Computed values

compound  space group  system  method  m$_{e}$* [m₀]
CrBr3  R-3  -1% biaxial strain in the (0001) plane  r2SCAN+rVV10  1.84
Ge$_{3}$Si$_{3}$N$_{8}$  R3  -  RPBE  0.34